r²SCAN+rVV10 predicts that RuH2Cl6 (space group C2/c) has an electron effective mass m* of 8.90 m_0.
r²SCAN+SOC predicts that C7H17NO7S (space group P-1) has a spin splitting of the valence band of 0.00 meV, a k-linear spin-splitting coefficient of the valence band of 0.00 eV Å, a spin splitting of the conduction band of 0.00 meV and a spin-splitting strength α in the conduction band of 0.00 eV Å.
r²SCAN+rVV10 gives La6P5Te (space group C2/m) an avg. Im ε_inter for λ from 800 to 2500 nm of 0.55.
r²SCAN gives Hf9InAl2 (space group P4/mmm) a hyperbolic bandwidth of 0.00 eV and an avg. Im ε_inter for λ from 800 to 2500 nm of 49.
r²SCAN gives Y2Ir4CuGa3 (space group P-4m2) a ⟨q_Bader⟩(Y) of 1.87 e, a ⟨q_Bader⟩(Ir) of -1.26 e, a ⟨q_Bader⟩(Cu) of 0.06 e and a ⟨q_Bader⟩(Ga) of 0.42 e.
r²SCAN predicts that Zr2Pt4AlSi3 (space group P-4m2) (remark: metallic, and in good metals electrons carry most of the heat) has a ratio of bulk modulus to shear modulus of 2.70, a speed of longitudinal sound waves of 5.11 km s⁻¹, a S-wave velocity VS of 2.54 km s⁻¹, a mean sound velocity vm of 2.85 km s⁻¹, a T_Debye of 335 K and a κph,min of 0.88 W/mK.
r²SCAN+rVV10 gives LiBaScTe3 (space group Cmcm) a shortest Li–Te bond length of 2.65 Å, a shortest Sc–Te bond length of 2.94 Å and a shortest Ba–Te bond length of 3.46 Å.
r²SCAN+U+rVV10 predicts that iron oxyfluoride (space group Pmmn) has a largest magnetic moment from the spin density integrated over an atomic sphere of 3.98 μB. As measured, FeOF (P42/mnm) has an ordered moment of 4.8 μB (for Fe, 4.2 K).
r²SCAN predicts that SrPd7Sn2P2 (space group C2/m) has a Sr 4d projected DOS at the Fermi level (states/eV per Sr atom) of 0.32, a Pd 4d projected DOS at the Fermi level (states/eV per Pd atom) of 0.26, a Sn 5s projected DOS at the Fermi level (states/eV per Sn atom) of 0.11, a Sn 5p projected DOS at the Fermi level (states/eV per Sn atom) of 0.36 and a P 3p projected DOS at the Fermi level (states/eV per P atom) of 0.48.
r²SCAN predicts that VNiRh6 (space group I4/mmm) has a principal EFG component Vzz at the V site of -0.62 ×10²¹ V/m², a vanadium electric field gradient (EFG) asymmetry parameter of 0.00, an abs(CQ) for V of 0.784 MHz, a maximum vanadium nuclear quadrupole resonance (NQR) frequency of 0.168 MHz, a principal EFG component Vzz at the Ni site of -0.27 ×10²¹ V/m² and a nickel electric field gradient (EFG) asymmetry parameter of 0.00.
r²SCAN predicts that Ba2HgTeO6 (space group C2/m) has an electron effective mass m* of 0.54 m_0.
r²SCAN gives MgCd2NpO6 (space group P2_1/c) a density-of-states mass of conduction electrons of 6.3 m_0, an effective density of states in the conduction band at 300 K of 3.9e+20 per cm³, a separation between the lowest conduction band and the next one of the same spin of 0.00 eV, an energy of the opposite-spin conduction band minimum above the CBM of 0.05 eV, a mdh* of 33 m_0 and an effective density of states in the valence band at 300 K of 4.8e+21 per cm³.